Simulation summary

Ca8Ni3Pt [Pm], -2.4% [001] uniaxial strain, lateral dimensions fixed by DFT-HSE06 -> density of states N(E) averaged over approximately EF ± 0.4 eV 0.466 states/eV per atom
Ag5Cu2 [I4/mmm] by DFT-HSE06 -> calculated band-gap energy 0.00 eV
Cs4Pb4I3Cl9 [Pm] by DFT-r2SCAN -> electron effective mass m* 0.90 m_e
AuAgF6 [P312] by DFT-HSE06 -> calculated band-gap energy 1.28 eV